Computed values

When K3OI (space group Pm-3m) is calculated with r2SCAN+rVV10, the constant-volume specific heat capacity at 298 K is 0.459 J/g·K.
We ran DFT-r2SCAN on HfTeO₅ (space group C2/c) and found that its constant-volume specific heat capacity at 298 K is 0.331 J/g·K.
We ran r2SCAN+U+rVV10 on V(SO4)2 (space group C2/m) and found that its constant-volume specific heat capacity at 298 K is 0.708 J/g·K.
We ran DFT-r2SCAN on NaTlF₄ (space group P3₁21) and found that its constant-volume specific heat capacity at 298 K is 0.439 J/g·K.
We ran r2SCAN+U+rVV10 on MnMoTeO6 (space group P21212) and found that its constant-volume specific heat capacity at 298 K is 0.459 J/g·K.
When antifluorite Li2Te (space group Fm-3m) is calculated with DFT-r2SCAN, the constant-volume specific heat capacity at 298 K is 0.476 J/g·K.
We ran r2SCAN+rVV10 on BaSr₃Sb₂O (space group I4mm) and found that its constant-volume specific heat capacity at 298 K is 0.254 J/g·K.
When YAgSe2 (space group P212121) is calculated with DFT-r2SCAN, the constant-volume specific heat capacity at 298 K is 0.272 J/g·K.
When Na₂Ti₃Cl₈ (space group C2/m) is calculated with r2SCAN+U, the constant-volume specific heat capacity at 298 K is 0.643 J/g·K.
When zircon-type HoVO₄ is calculated with DFT-r2SCAN, the constant-volume specific heat capacity at 298 K is 0.396 J/g·K.
We ran DFT-r2SCAN on CeTi₂O₆ (space group C2/c) and found that its constant-volume specific heat capacity at 298 K is 0.519 J/g·K.
We ran DFT-r2SCAN on ZnO (space group P6₃mc) and found that its constant-volume specific heat capacity at 298 K is 0.489 J/g·K.